Calculated properties

[r²SCAN+rVV10] Nb4WSe10 (Cmcm): shear modulus of elasticity = 28 GPa, Young's modulus (Y) = 69 GPa